low-cristobalite SiO₂(101) carrying 4.9 single (Q³) SiOH groups per 100 Å², reaction Ga-O-H* + Zr(NMe2)4 → Ga-O-Zr(NMe2)3* + HNMe2 (next cycle's ligand exchange; following O-H* + GaMe3 → O-GaMe2* + CH4 and then O-GaMe2* + H2O → O-GaMe(OH)* + CH4 and then O-GaMe(OH)* + H2O → O-Ga(OH)2* + CH4; the grafted Ga is bonded to one O and one OH of the surface), in-plane supercell area of 1.63 nm² by r2SCAN+rVV10 (remark: the starting surface has a lower form) -> highest occupied level of the slab relative to the vacuum level before the reaction -7.76 eV, E_LUMO of the slab vs. vacuum (before the step) -1.70 eV
β-Si3N4(0001) with 6.0 NH2 and 6.0 NH per nm², reaction N-Zr(C5H5)(NH2)(NMe2)* + NH3 → N-Zr(C5H5)(NH2)2* + HNMe2 (co-reactant's ligand exchange; following N-H* + ZrCp(NMe2)3 → N-Zr(C5H5)(NMe2)2* + HNMe2 and then N-Zr(C5H5)(NMe2)2* + NH3 → N-Zr(C5H5)(NH2)(NMe2)* + HNMe2; the grafted Zr is bonded to one NH of the surface), 1.50 nm² cell by r2SCAN+rVV10 -> highest occupied level of the slab relative to the vacuum level before the reaction -4.47 eV, E_LUMO of the slab vs. vacuum (before the step) -0.78 eV, outward dipole change Δμ per cell (TS − initial surface) 0.13 e Å, Hirshfeld atomic charge q of the Zr reaction center at the transition state 0.95 e
NH₂/H-terminated Si(100)-(2×1) (one of each per dimer, all NH₂ on the same side of the dimer row), reaction N-H* + Sn(NMe2)4 → N-Sn(NMe2)3* + HNMe2 (first ligand exchange), in-plane supercell area of 1.18 nm² by r2SCAN+rVV10 (remark: its k-points omit Γ, so the gap may be too wide) -> highest occupied level of the slab relative to the vacuum level before the reaction -4.53 eV, E_LUMO of the slab vs. vacuum (before the step) -3.01 eV, vacuum-aligned highest occupied eigenvalue of the slab in the final state without any gas-phase product -4.04 eV
Si₀.₅Ge₀.₅(100)-(2×1):F (one F per dimer atom), etch step H(g) → H (on the site's neighbour Ge), with the surface's Ge-Ge parted (the first reaction of H• near the Si-Ge back bond of (*Ge)(*GeF)(*Si)SiF), near the site: one Ge that starts bonded to Si at 2.39, Ge at 2.44, Ge at 2.44 and Ge at 2.45 Å, 1.22 nm² cell by r2SCAN+rVV10 (remark: its k-points omit Γ, so the gap may be too wide; one random arrangement of the alloy) -> highest occupied level of the slab relative to the vacuum level before reaction -7.05 eV, energy of the lowest unoccupied state of the initial slab, referenced to vacuum -5.64 eV